First-principles data

[r2SCAN shifted to the HSE06 gap] KTP-type thallium titanyl phosphate: real part of the refractive index for E ∥ a at 589 nm = 2.06, index of refraction along b at a wavelength of 589 nm = 2.07, nc(589 nm) = 2.13
[r2SCAN+rVV10 shifted to the HSE06 gap] C6H8BaO10S2 (P-1): n(589 nm) at 26° from the a axis = 1.59, refractive index at 589 nm for light polarized at 43° to b = 1.81, n(589 nm) at 31° from c = 1.86
[r2SCAN shifted to the HSE06 gap] Zn2GaTaN4 (#31): real part of the refractive index for E ∥ a at 589 nm = 2.44, index of refraction along b at a wavelength of 589 nm = 2.43, nc(589 nm) = 2.49
[r2SCAN shifted to the HSE06 gap] strontium niobium oxynitride (SrNbO2N) (#46): real part of the refractive index for E ∥ a at 589 nm = 2.79, index of refraction along b at a wavelength of 589 nm = 3.00, nc(589 nm) = 2.45
[r2SCAN+rVV10 shifted to the HSE06 gap] K4Y3ScSe8 (#166): n⊥c (λ = 589 nm) = 2.52, nc(589 nm) = 2.33
[r2SCAN+U shifted to the HSE06 gap] Sr2CoO4 (#64): real part of the refractive index for E ∥ a at 589 nm = 2.91, index of refraction along b at a wavelength of 589 nm = 4.84, nc(589 nm) = 4.45
[r2SCAN+rVV10 shifted to the HSE06 gap] C14H14N4S2 (P21/c): n(589 nm) at 42° from the a axis = 1.78, index of refraction along b at a wavelength of 589 nm = 1.88, n(589 nm) at 37° from c = 2.07
[r2SCAN+rVV10 shifted to the HSE06 gap] Cs3RbMg2Br8 (#164): n⊥c (λ = 589 nm) = 1.65, nc(589 nm) = 1.68
[r2SCAN+U+rVV10 shifted to the HSE06 gap] K4Ti4OBr12 (C2/m): n(589 nm) at 11° from the a axis = 2.62, index of refraction along b at a wavelength of 589 nm = 1.87, n(589 nm) at 56° from c = 1.99
[r2SCAN+rVV10 shifted to the HSE06 gap] Cs2MnNp2Se6 (C2/m): n(589 nm) at 27° from the a axis = 2.29, index of refraction at 589 nm almost perpendicular to the ab-plane = 2.30, refractive index at 589 nm for light polarized at 27° to b = 2.76
[r2SCAN+rVV10 shifted to the HSE06 gap] Cs2CeY2S6 (#12): index of refraction at 589 nm for light polarized perpendicular to the ab-plane = 2.14, real part of the refractive index for E ∥ a at 589 nm = 2.36, index of refraction along b at a wavelength of 589 nm = 2.37
[r2SCAN shifted to the HSE06 gap] laurionite (lead hydroxychloride): real part of the refractive index for E ∥ a at 589 nm = 2.07, index of refraction along b at a wavelength of 589 nm = 2.13, nc(589 nm) = 2.14